Simulation summary

When Re-doped HfS₂ (P3̅m1), 2.08% Re_Hf, 3.1×10²⁰ cm⁻³ (layered bulk, periodic dopants (q = 0), undoped r2SCAN+rVV10 cell, w/o SOC) is calculated with TASK on r2SCAN+rVV10 geometries (remark: not checked against measurements), the first moment of the minority-spin Re d-derived conduction-band level, measured from the VBM is 1.98 eV, the onset of the minority-spin Re d-derived conduction-band states above the VBM is 1.81 eV, the top of the minority-spin Re d level in the conduction band above the valence band edge is 2.05 eV, the degree of filling of the minority-spin rhenium d impurity level lying in the conduction band is 0.0 % and the percentage of the minority-spin Re d level in the conduction band residing on the Re atom is 45 %.